Simulation summary

DFT-PBE gives the (100) surface of cementite (Fe3C) (space group Pnma) (10.0 Å film) a surface energy of 2.98 J/m².